DFT results

formula, symmetry, method, result
InAu5Ba12, "Immm, #71", DFT (r2SCAN), NN Au–Au separation 2.95 angstrom; Ba–Au nearest-neighbor distance 3.29 angstrom; Ba–In nearest-neighbor distance 3.82 angstrom
GaIn2Ca8, "C2/m, #12", DFT (r2SCAN), Ca–Ga nearest-neighbor distance 3.11 angstrom; Ca–In nearest-neighbor distance 3.20 angstrom
InNi2La, "Pmma, #51", DFT (r2SCAN), NN Ni–Ni separation 2.55 angstrom; Ni–In nearest-neighbor distance 2.63 angstrom; La–Ni nearest-neighbor distance 2.70 angstrom
C4H8Br2N4, "P2_1/c, #14", r²SCAN+rVV10, H–N nearest-neighbor distance 1.03 angstrom; C–H nearest-neighbor distance 1.08 angstrom; C–N nearest-neighbor distance 1.31 angstrom; C–Br nearest-neighbor distance 1.97 angstrom; H–Br nearest-neighbor distance 2.35 angstrom
BiPd3, "P6_3/mmc, #194", DFT (r2SCAN), NN Pd–Pd separation 2.84 angstrom; Pd–Bi nearest-neighbor distance 2.90 angstrom
Ca8Cr3N8, C2/m, DFT (r2SCAN), Cr–N nearest-neighbor distance 1.70 angstrom; Ca–N nearest-neighbor distance 2.37 angstrom
NaHCl2, "R-3m, #166", DFT (r2SCAN), H–Cl nearest-neighbor distance 1.55 angstrom; Na–Cl nearest-neighbor distance 2.81 angstrom
Rh12Y2P7, "P-3, #147", DFT (r2SCAN), Rh–P nearest-neighbor distance 2.31 angstrom; Y–P nearest-neighbor distance 2.99 angstrom
AlAg2BaSe4, "I222, #23", r²SCAN+rVV10, Al–Se nearest-neighbor distance 2.38 angstrom; Ag–Se nearest-neighbor distance 2.57 angstrom; Ba–Se nearest-neighbor distance 3.31 angstrom
SrVF7, P21/m, DFT (r2SCAN), V–F nearest-neighbor distance 1.78 angstrom; Sr–F nearest-neighbor distance 2.48 angstrom
Sr2Ca6Ni, Fm-3m, DFT (r2SCAN), Ca–Ni nearest-neighbor distance 2.78 angstrom; Sr–Ca nearest-neighbor distance 4.03 angstrom
PaHgKCl6, "P-31c, #163", r²SCAN+rVV10, Pa–Cl nearest-neighbor distance 2.56 angstrom; K–Cl nearest-neighbor distance 3.20 angstrom; Hg–Cl nearest-neighbor distance 3.38 angstrom